Simulation summary

* model 2 of the SiO2/Si(111) interface, Si atom (bonded to 3 O at 1.62 to 1.63 Å; 0.0 Å from the defect's centre; 1.2 Å into the amorphous SiO2 from the interface) at a Si dangling bond (backed by three O) (charge 0; spin moment 1 μB; 1.2 Å into the amorphous SiO2 from the interface) in a stack: DFT-HSE06 (remark: one small model of the interface) IAO-derived net atomic charge q(Si) in the ground state 1.38 e
* SiO2 on 4H-SiC(11-20), Si atom (bonded to 3 O at 1.62 to 1.63 Å and 1 Si at 2.35 Å; 1.3 Å from the defect's centre; 5.1 Å into the amorphous SiO2 from the interface) at an O vacancy (charge 0; 4.4 Å into the amorphous SiO2 from the interface) in a stack: DFT-HSE06 (remark: one small model of the interface) IAO-derived net atomic charge q(Si) in the ground state 1.38 e